BiIn2Au2 (space group P-3m1) (constrained to the Au2In2Sb lattice) was studied in MS2 (remark: doubtful: the k-mesh, or the interpolation on it, may be too coarse), where its electronic DOS in a window of about ±0.2 eV centered on the Fermi energy equals 0.378 states/eV per atom.
CoRhNi6 (space group P4/mmm) was studied in r²SCAN, where its electronic DOS in a window of about ±0.2 eV centered on the Fermi energy equals 1.158 states/eV per atom, its DOS spin polarization near EF equals -74.76 % and its largest local magnetic moment (spin contribution) equals 1.936 μB.
In5CoYb (space group P4/mmm) was studied in SCAN+rVV10, where its electronic DOS in a window of about ±0.2 eV centered on the Fermi energy equals 0.378 states/eV per atom.
Within SCAN, TiC (space group P-6m2) is found to have an electronic DOS in a window of about ±0.2 eV centered on the Fermi energy of 0.179 states/eV per atom and a ⟨vF⟩ of 2.494 10⁵ m/s.
Ni6TaGe (space group P4/mmm) was studied in r²SCAN, where its electronic DOS in a window of about ±0.2 eV centered on the Fermi energy equals 0.512 states/eV per atom.
Within WC, AlNi4Y2Si3 (space group P-4m2) is found to have an electronic DOS in a window of about ±0.2 eV centered on the Fermi energy of 0.543 states/eV per atom.
Ge7Sn (space group P-43m) was studied in GGA-PBEsol, where its electronic DOS in a window of about ±0.2 eV centered on the Fermi energy equals 0.042 states/eV per atom, its Hill shear modulus equals 40.75 GPa, its Hill Young's modulus EH equals 100.7 GPa, its second-order elastic constant C11 equals 103.6 GPa, its second-order elastic constant C12 equals 43.26 GPa and its second-order elastic constant C44 equals 49.85 GPa.
ZnN (space group F-43m) was studied in optB88-vdW, where its electronic DOS in a window of about ±0.2 eV centered on the Fermi energy equals 0.801 states/eV per atom and its ⟨vF⟩ equals 4.417 10⁵ m/s.